DFT results

With PET-OMAD-S (machine-learned potential), we obtain for tetragonal Sr₂PtAgN (strontium platinum silver nitride) [P4/mmm] a bulk modulus of 63 GPa.
With r2SCAN, we obtain for cubic Zr₄Rh₄Bi₃Sb (zirconium rhodium bismuth antimonide) [P4̄3m] a mean electron mass of 1.53 m_e.